At the r2SCAN+U level, C2 Fe1 Li2 Mn1 O14 Zn6 (P1, No. 1) shows an energy of formation of -1.8 eV per atom.

According to r2SCAN+rVV10, Au1 O2 Sb1 (Ama2, No. 40) has an energy of formation of -0.8 eV per atom.

According to HSE06 with spin-orbit coupling, As1 Na1 Sn1 (P6$_3$mc, No. 186) has an excess of the least direct gap over the band gap by HSE06 with spin-orbit coupling of 0.29 eV and a narrowing of HSE06's band gap by spin-orbit coupling of 0.06 eV.

At the derived from the RPA on the spins' coupling (on r2SCAN+U's orbitals) level, F2 O10 Si4 V3 (C2/m, No. 12) shows a lead of the best antiparallel order over parallel spins by the RPA of 137 meV per magnetic atom.